DFT results

MgCd$_4$Zn$_3$S$_8$ (Pm, #6), neutral cadmium vacancy (V$_\text{Cd}$) (site 4 of 4), 32-atom cell, from the pure elements | r²SCAN | defect formation enthalpy ΔH$_f$ 4.48 eV
Ti$_2$CoNi$_2$Si$_{10}$ (R$\bar{3}$m, #166), neutral silicon vacancy (V$_\text{Si}$) (next to 1 Co, 3 Ni and 6 Si), 45-atom cell, from the pure elements | vdW-DF-cx (remark: doubtful: it includes the strain energy of another functional's geometry) | defect formation enthalpy ΔH$_f$ 1.71 eV
SrScPO (Pmc21), neutral O vacancy, 32-atom cell, from the pure elements | HSE (remark: doubtful: it includes the strain energy of another functional's geometry) | defect formation enthalpy ΔH$_f$ 6.79 eV
Sr$_3$Zn$_3$Al (P$\bar{1}$, #2), neutral zinc antisite on the strontium site (Zn$_\text{Sr}$) (7-fold site), 28-atom cell, from the pure elements | r2SCAN+D4 | defect formation enthalpy ΔH$_f$ 0.86 eV
ZnGa$_3$Al$_{12}$ (P4/mmm, #123), neutral aluminum antisite on the gallium site (Al$_\text{Ga}$) (site 1 of 2), 32-atom cell, from the pure elements | optPBE-vdW (remark: doubtful: it includes the strain energy of another functional's geometry) | defect formation enthalpy ΔH$_f$ -0.22 eV
GaAl4P2As3 (R3m), neutral P-on-As antisite (site 2 of 3), 70-atom cell, from the pure elements | MACE-MPA-0 (machine-learned potential) | defect formation enthalpy ΔH$_f$ -0.32 eV
In$_2$SbBi (I$\bar{4}$2d, #122), neutral indium vacancy (V$_\text{In}$), 32-atom cell, from the pure elements | r²SCAN (remark: doubtful) | defect formation enthalpy ΔH$_f$ 2.11 eV
Ca$_3$SiO$_5$ (P6$_3$mc, #186), neutral silicon vacancy (V$_\text{Si}$), 36-atom cell, from the pure elements | HSE | defect formation enthalpy ΔH$_f$ 15.05 eV
GaAlAsSb (P3m1, #156), neutral aluminum vacancy (V$_\text{Al}$) (next to 3 As and 1 Sb), 36-atom cell, from the pure elements | PET-OMat-S (machine-learned potential) | defect formation enthalpy ΔH$_f$ 2.92 eV
Hf$_3$Nb$_3$TiC$_7$ (Cm, #8), neutral carbon self-interstitial (C$_\text{i}$), 42-atom cell, from the pure elements | HSE (remark: doubtful: it includes the strain energy of another functional's geometry) | defect formation enthalpy ΔH$_f$ 3.27 eV
silver copper tin selenide (Ag2CuSnSe4) (I-4), neutral Sn vacancy defect (v_{Sn}), vs. pure elements, 32 atoms/cell | r²SCAN | defect formation enthalpy ΔH$_f$ 3.83 eV
Y$_2$AgZn$_4$Al$_3$ (P$\bar{4}$m2, #115), neutral zinc vacancy (V$_\text{Zn}$) (site 2 of 3), 30-atom cell, from the pure elements | PET-MAD-S 1.6 (machine-learned potential) | defect formation enthalpy ΔH$_f$ 0.72 eV